DFT results

Within r2SCAN+rVV10, K3Sb7 (space group R3m) is found to have a volume of 37.6 Å³ per atom.